According to r²SCAN, Ti2Nb2Ru [R-3m, No. 166] has a formation energy of -0.23 eV per atom.
According to r²SCAN, Ti4IrPt [P4/mmm] has a formation energy of -0.77 eV per atom.
According to LDA, Mg2PbSiPAs3 [P1, No. 1] (remark: doubtful: it includes the strain energy of another functional's geometry) has a formation energy of -0.22 eV per atom.
According to r²SCAN, MgScNi [Cmcm, No. 63] has a formation energy of -0.25 eV per atom.
At the r²SCAN level, Rb2MgSiO4 [I-42m, No. 121] shows a formation energy of -2.34 eV per atom.
According to PBEsol, LiZn2GaMg [I-4m2] has a formation energy of 0.00 eV per atom.
At the r2SCAN+SOC level, V3Si (trivanadium silicide) [P4/mmm, No. 123] shows a formation energy of -0.35 eV per atom. Experimentally, V3Si (Pm-3n) has a formation enthalpy of -36 kcal/mol (298 K).
According to LDA, LaBiSc2O6 [R3] has a formation energy of -3.33 eV per atom.
According to rMS-RPBEl, MgPtPdAu [Pmmm] has a formation energy of -0.55 eV per atom.
According to PBEsol, In2SSe2 [Imm2, No. 44] has a formation energy of -0.50 eV per atom.
According to LDA, Ca5MgGe2O2 [Imm2] has a formation energy of -1.62 eV per atom.
At the HSE06 level, TaSi5C4Ge2 [P3m1, No. 156] shows a formation energy of 0.22 eV per atom.